Computed values

compound	space group	case	functional	result
tetragonal hafnium iron boride HfFe2B2	I4/mmm, #139	neutral Fe vacancy (V_Fe), 40 atoms/cell	r2SCAN meta-GGA	mean outward NN displacement Δr around the defect -0.024 Å; largest atomic shift in the host crystal 0.106 Å
trigonal barium nickel oxide BaNiO2	P3121, #152	-	HSE06 hybrid DFT	bulk modulus B0 91 GPa